Computed values

Y5PdIn4 in P4/mmm, tetragonal, (101) face, 10.3-Å-thick slab; DFT-r2SCAN; mean nearest-neighbor separation: 3.052 Å; film thickness (nucleus to nucleus): 9.844 Å; separation of the closest pair of atoms: 2.740 Å